{"formula": "K2NiAs2", "sg": "Cmcm", "case": "-2.4% biaxial strain in the (100) plane", "xc": "DFT (LDA)", "strain energy [meV per atom]": 4.899, "avg. in-plane stress (+ = tension) [GPa]": -1.349}
{"formula": "ordered In0.5Ga0.5As0.5P0.5", "sg": "Cm, monoclinic", "case": "-1% (010) biaxial strain", "xc": "WC", "strain energy [meV per atom]": 2.033, "avg. in-plane stress (+ = tension) [GPa]": -1.352}